First-principles data

crystal	system	method	remark	intrinsic coercive field from the path's steepest slope (forward) [MV/cm]	intrinsic coercive field from the path's steepest slope (backward) [MV/cm]
gadolinium-doped wurtzite AlN (33.3% of cation sites)	(0001) film at +3% biaxial strain, one quasi-random Al32Gd16N48 cell, uniform polarization reversal through the layered hexagonal structure	LDA	the same calculation in r2SCAN+rVV10 missed its lab check; real films switch at far lower fields	21.0	21.4